DFT results

crystal	space group	method	remark	hole conductivity effective mass (directional harmonic mean) [m0]
As3F3Ga4	Cm	LDA	doubtful: the cells may differ in a second way, such as a distortion that only some of them made, so their differences needn't come from the stated change	0.118